Calculated properties

Crystal & Symmetry & Method & Remark & Formation energy [eV per atom] & observed \\
\hline
Ca$_3$SiS & #156 & r2SCAN meta-GGA & - & -0.95 & - \\
inverse spinel SnCd$_2$O$_4$ & #74 & r²SCAN+rVV10 & doubtful: it includes the strain energy of another functional's geometry & -1.60 & - \\
HfSi$_5$N$_8$ & #6 & MACE-MPA-0 (machine-learned potential) & - & -1.12 & - \\
CaZrIn3Sn3 & P4mm & DFT (PBEsol) & doubtful: it includes the strain energy of another functional's geometry & -0.30 & - \\
Nb$_4$C$_3$Al MAX phase & - & PET-OMat-S (machine-learned potential) & - & -0.55 & - \\
HfWO$_4$ (hafnium tungsten oxide) & #119 & DFT-LDA & doubtful: it includes the strain energy of another functional's geometry & -2.82 & - \\
Ba$_2$SnTiO$_6$ (barium tin titanium oxide) & #99 & r2SCAN meta-GGA & doubtful: it includes the strain energy of another functional's geometry & -2.95 & - \\
Zr$_3$HfCN$_3$ & #160 & DFT (PBEsol) & - & -1.74 & - \\
Al$_2$NP & #187 & DFT (PBEsol) & doubtful: it includes the strain energy of another functional's geometry & 0.05 & - \\
KLaSn$_2$O$_6$ (potassium lanthanum tin oxide) & #123 & r2SCAN meta-GGA & - & -2.37 & - \\
BiFeSrBaO$_6$ & #216 & DFT (PBE) & not the ground state & -1.83 & - \\
ZrHfN$_2$ (zirconium hafnium nitride) & #166 & MACE-MPA-0 (machine-learned potential) & - & -1.79 & - \\
TiO$_2$ (titanium oxide) & #137 & r2SCAN meta-GGA & - & -3.21 & TiO2 (phase not stated): formation enthalpy -939.7 kJ/mol, or -3.246 eV/atom (298.15 K) \\
GaAlAs2 & P3m1 & PBE+D3 & - & -0.41 & - \\
In$_3$Ga$_2$AlN$_6$ (indium gallium aluminum nitride) & #8 & AM05 & doubtful: it includes the strain energy of another functional's geometry & -0.42 & - \\
GaAlSb$_2$ (gallium aluminum antimonide) & #8 & DFT-LDA & - & -0.13 & - \\